Simulation summary

Within PBE0-D3(BJ) on r²SCAN+rVV10 geometries, the reaction Si-N + H2 → Si-H + H-N of one molecule with one Si-N bond in a-SiOCN containing 11 at.% H (Si40O40N18C10H14 cell) (single site selected for a low product, r(Si–N) = 1.75 Å, 2 O + 2 N on the attacked Si, 3 Si on the leaving N, angles to the bond 125°/126°) (remark: not checked against measurements; the glass is a bond-switching model) is found to have a pre-reactive complex energy relative to the separated reactants (free molecule and empty glass) of -0.17 eV.

wurtzite-type AlN with lutetium substituted on 33.3% of the cation sites ((0001)-oriented film at +3% biaxial strain, single Al32Lu16N48 special quasirandom structure) was studied in LDA (remark: not checked against measurements), where its static dielectric tensor component ε_11 = ε_22 at constant strain (3 ∥ c) equals 10.18 and its ε_∥(0) for E ∥ c at fixed strain equals 15.10.

Within r²SCAN+rVV10//rev-vdW-DF2, the reaction SiH3CH3* → CH3* + SiH3* on Si-terminated IrSi(011) (axes b < a < c) precovered with 3.2 (Cp) per nm² (A = 1.57 nm²) (remark: the same calculation in rev-vdW-DF2 missed its lab check on clean surfaces' barriers; only an estimate, as no saddle converged) is found to have an E_TS − E_IS, with the adsorbed reactant as initial state of 1.76 eV, an E_a of the reverse step, with the products adsorbed apart as the reference of 3.20 eV and an apparent activation barrier, referenced to the gas-phase reactant of 1.45 eV.

The etch step (*Ge)2(*SiF)GeF + HF(g) → (*Ge)2GeF2 + *SiHF (HF breaking the Ge-Si dimer bond) on (100)-(2×1) Si0.5Ge0.5 with one F on each dimer atom (cell area 1.22 nm²) was studied in transition-state theory on r²SCAN+rVV10 (remark: this method missed its lab check on barriers; one random arrangement of the alloy), where its log10 of the rate per vacant site in s⁻¹ for barrier crossing from the gas phase, 1 Torr and 25 °C equals -15.3, its log10 of the rate per vacant site in s⁻¹ for barrier crossing from the gas phase, 1 Torr and 250 °C equals -7.4, its log10 of the rate per vacant site in s⁻¹ for barrier crossing from the gas phase, 1 Torr and 600 °C equals -3.1, its common logarithm of the elementary-step rate constant in s⁻¹ at 25 °C, referenced to the adsorbed state equals -12.4, its common logarithm of the elementary-step rate constant in s⁻¹ at 250 °C, referenced to the adsorbed state equals -1.5 and its common logarithm of the elementary-step rate constant in s⁻¹ at 600 °C, referenced to the adsorbed state equals 4.3.